First-principles data

Calculations on LaIn(BO3)2 in R-3 with HSE06 yield a calculated minimum vertical gap between the valence and conduction bands of 6.36 eV.